DFT results

PBEsol run on Zr4W3Re5 in R-3m, #166 finished: magnetization M = 0.00 μB per atom
r2SCAN+rVV10 run on Bi23MoSbAs7Te24 in Cm, (010) surface finished: E_surf = 0.50 J m⁻²
HSE06 run on scandium carbodiimide in Pm, #6 finished: calculated minimum vertical gap between the valence and conduction bands = 2.01 eV
r2SCAN run on CoPtGe2 in Pmn21, #31 finished: D_calc = 11.19 g/cm^3, decomposition energy ΔEd (compound minus competing phases) = 39 meV/atom, cohesive energy per atom = 4.81 eV/atom, density of states at the Fermi level = 0.19 per eV per atom
r2SCAN run on Mg9In14GeS32 in R3m, #160 finished: volume per atom = 22.2 Å³ per atom
r2SCAN run on YSc2Co12Ga3 in P6/mmm, #191 finished: magnetization M = 0.00 μB per atom
r2SCAN+rVV10 run on (100)-oriented Cs4TeO5 surface in I4, #79 finished: E_surf = 0.47 J m⁻²
r2SCAN+D4 run on SbTe3 in Cmcm, #63 finished: volume per atom = 31.4 Å³ per atom
PBEsol run on TiCrCo2Si2 in Pmn21, #31 finished: magnetization M = 0.00 μB per atom
r2SCAN+rVV10 run on Rh4SbAs3 in Pm, #6, H_i finished: net cell magnetic moment change ΔM for one added H atom = 0.00 μ_B
r2SCAN run on (312)-oriented MgAl3SnN5 surface in I-4, #82 (remark: may be polar) finished: E_surf = 2.64 J m⁻²
r2SCAN run on (100)-oriented Ni5Ge2Si3 surface in P21/c, #14, slab: large finished: adsorption energy E_ads of H at the r2SCAN level = -0.24 eV, adsorption energy E_ads of O at the r2SCAN level = 0.57 eV, r2SCAN adsorption energy of H relative to that of O = -0.81 eV